Computed values

At the PBE+U level, Na4Ag2Mn3O6 (C2/c) shows a net moment of 0.00 μB/atom.
At the DFT (PBE) level, CdMn3Te4 (P-3m1) (P = 4.5 GPa) shows a net moment of 0.60 μB/atom.
At the LDA (VWN) level, MnPd (R-3m) (remark: not the ground state) shows a net moment of 2.09 μB/atom.
According to PBE+U, Ag2NiCrF7 (Imma) has a net moment of 0.46 μB/atom.
According to DFT (PBE), Co2PtCu4 (R3m) ((0001) in-plane biaxial strain of -2.4%) has a net moment of 0.47 μB/atom.
At the PBEsol0 level, Sr2GeMnO6 (P-3m1) (P = 4.5 GPa) (remark: not the ground state) shows a net moment of 0.30 μB/atom.
At the PBE+D3(BJ) level, Mo2V2S7Se (P3m1) shows a net moment of 0.14 μB/atom.
According to DFT (PBE), IrCo (R-3m) ((11-20) in-plane biaxial strain of -2.4%) has a net moment of 0.00 μB/atom.
At the DFT (PBE) level, La2NiMnS6 (Fm-3m) shows a net moment of 0.35 μB/atom.
According to DFT (PBE), MnPt3 (Pm-3m) (using the MnNi3 cell parameters) has a net moment of 0.96 μB/atom. In the lab, unstrained MnPt3 (Cu3Au type, Pm-3m) shows a saturation moment per atom of 1.01 μB (0 K, ordered state).
According to RPBE, a sheet of CrGaS2Cl2 (on the lattice of CrGaS2Br2) has a net moment of 0.50 μB/atom.
According to DFT (PBE), a 2D sheet of FeBi2Se4 (strained +3% along both in-plane axes) has a net moment of 0.00 μB/atom.
At the DFT (r2SCAN) level, Ba5V2SbO10 (Cm) shows a net moment of 0.17 μB/atom.
According to optB86b-vdW+U, RbNiP3O9 (R3) has a net moment of 0.14 μB/atom.
According to revTPSS, Nd2ZnTiO6 (P4/mmm) (remark: doubtful: the cells may be in different spin or electronic states, so their differences needn't come from the stated change) has a net moment of 0.62 μB/atom.
According to DFT (r2SCAN), NaAg3Fe4F12 (Pm) has a net moment of 0.00 μB/atom.